DFT results

Within r²SCAN, Ti7O6N3 [P-31m, No. 162] is found to have a ⟨γ⟩_Wulff of 1.20 J/m², an area fraction of the dominant facet family in the Wulff shape of 82 %, a flatness of the equilibrium crystal habit of 1.27, a Wulff shape elongation of 1, a Wadell sphericity of the Wulff polyhedron of 0.84 and a formation energy of a 5-nanometer particle of -2.584 eV per atom.

Within r2SCAN+rVV10, PdSrO3 [Pbca, No. 61] is found to have a ⟨γ⟩_Wulff of 1.00 J/m², an area fraction of the dominant facet family in the Wulff shape of 47 %, a flatness of the equilibrium crystal habit of 1.07, a Wulff shape elongation of 2.7, a Wadell sphericity of the Wulff polyhedron of 0.82 and a formation energy of a 5-nanometer particle of -1.569 eV per atom.

Within r²SCAN, IrBa3O6 [P21/c, No. 14] is found to have a ⟨γ⟩_Wulff of 0.84 J/m², an area fraction of the dominant facet family in the Wulff shape of 24 %, a flatness of the equilibrium crystal habit of 1.01, a Wulff shape elongation of 1.06, a Wadell sphericity of the Wulff polyhedron of 0.95 and a formation energy of a 5-nanometer particle of -2.115 eV per atom.

orthorhombic-I ZrO2 [Pbca] was studied in r²SCAN, where its ⟨γ⟩_Wulff equals 1.29 J/m², its area fraction of the dominant facet family in the Wulff shape equals 89 %, its flatness of the equilibrium crystal habit equals 1, its Wulff shape elongation equals 1.02, its Wadell sphericity of the Wulff polyhedron equals 0.88 and its formation energy of a 5-nanometer particle equals -3.603 eV per atom. When ZrO2 (monoclinic, P21/c) is measured, the mean surface energy is 3.4 J/m² (surface enthalpy, anhydrous surface, averaged over facets, calorimetry on nanoparticles).

Within r2SCAN+rVV10, Nb2Al3Gd4TlO16 [P21/c, No. 14] is found to have a ⟨γ⟩_Wulff of 0.72 J/m², an area fraction of the dominant facet family in the Wulff shape of 71 %, a flatness of the equilibrium crystal habit of 4.3, a Wulff shape elongation of 1.02, a Wadell sphericity of the Wulff polyhedron of 0.64 and a formation energy of a 5-nanometer particle of -3.241 eV per atom.

spinel In2CoS4 was studied in r2SCAN+rVV10, where its ⟨γ⟩_Wulff equals 0.69 J/m², its flatness of the equilibrium crystal habit equals 1, its Wulff shape elongation equals 1, its Wadell sphericity of the Wulff polyhedron equals 0.97 and its formation energy of a 5-nanometer particle equals -0.570 eV per atom.

Within r²SCAN, Zr8N9 [P-3m1, No. 164] is found to have a ⟨γ⟩_Wulff of 0.81 J/m², an area fraction of the dominant facet family in the Wulff shape of 58 %, a flatness of the equilibrium crystal habit of 2.91, a Wulff shape elongation of 1, a Wadell sphericity of the Wulff polyhedron of 0.71 and a formation energy of a 5-nanometer particle of -1.728 eV per atom.

Within r²SCAN, W2Co2Rb4N7 [P-1, No. 2] is found to have a ⟨γ⟩_Wulff of 0.34 J/m², an area fraction of the dominant facet family in the Wulff shape of 61 %, a flatness of the equilibrium crystal habit of 2.9, a Wulff shape elongation of 1.07, a Wadell sphericity of the Wulff polyhedron of 0.72 and a formation energy of a 5-nanometer particle of -0.319 eV per atom.

ScTi3Sn7SbO16 [P2/m] was studied in r²SCAN, where its ⟨γ⟩_Wulff equals 0.43 J/m², its area fraction of the dominant facet family in the Wulff shape equals 21 %, its flatness of the equilibrium crystal habit equals 1.01, its Wulff shape elongation equals 2.3, its Wadell sphericity of the Wulff polyhedron equals 0.87 and its formation energy of a 5-nanometer particle equals -2.162 eV per atom.

In4Ni3K [R-3m, No. 166] was studied in r2SCAN+rVV10, where its ⟨γ⟩_Wulff equals 0.40 J/m², its area fraction of the dominant facet family in the Wulff shape equals 75 %, its flatness of the equilibrium crystal habit equals 5.63, its Wulff shape elongation equals 1, its Wadell sphericity of the Wulff polyhedron equals 0.58 and its formation energy of a 5-nanometer particle equals -0.101 eV per atom.

Within r2SCAN+rVV10, Mo3Hg2I7Br [P-1, No. 2] is found to have a ⟨γ⟩_Wulff of 0.14 J/m², an area fraction of the dominant facet family in the Wulff shape of 32 %, a flatness of the equilibrium crystal habit of 1.23, a Wulff shape elongation of 1.33, a Wadell sphericity of the Wulff polyhedron of 0.88 and a formation energy of a 5-nanometer particle of -0.360 eV per atom.

Within r²SCAN, double perovskite YBa2SbO6 is found to have a ⟨γ⟩_Wulff of 1.28 J/m², a flatness of the equilibrium crystal habit of 1, a Wulff shape elongation of 1, a Wadell sphericity of the Wulff polyhedron of 0.92 and a formation energy of a 5-nanometer particle of -2.797 eV per atom.